[r²SCAN with semicore states] amorphous oxide of In and Ga in the atomic ratio 1:1, O atom (bonded to 1 In and 3 Ga at 1.87 to 2.30 Å), melt-quench model no. 2, without defects (remark: such values missed their lab check; a learned potential made the glass): ¹⁷O C_Q = 3.38 MHz